Computed values

We ran DFT (PBE) on Li$_2$SbOF$_5$ in P3$_1$ (ε$_{biax}$ = +0.8% in the (0001) plane) and found that its cell parameter a is 5.133 angstrom, its c lattice constant is 13.82 angstrom, its density is 3.897 g/cm³, its mean distance to the closest neighbouring atom is 1.936 angstrom, its d$_{min}$(O–first shell) is 1.855 angstrom and its longest O bond length in the first coordination shell is 1.909 angstrom.